We ran r2SCAN meta-GGA on a Zn atom (with a share of the trapped electrons; neighbours O at 2.02 and 2.14 Å; H at 1.75 Å; nearest metal Ga at 2.42 Å; 1.16 Å from the defect) at an O vacancy with one H 2.3 Å away (charge -1; as H on metal; the missing O was bonded to 2 Ga and 1 Zn; the metals nearest to the vacant site are Zn at 1.2 Å, Ga at 1.7 Å, Ga at 2.5 Å, Ga at 3.0 Å and Ga at 3.1 Å) in amorphous Ga-Zn oxide (Ga:Zn = 2:1) (remark: a learned potential made the glass; metals trap two of the electrons) and found that its excess s-electron population in the atomic sphere over that of the same atom in the absence of the defect is 0.10.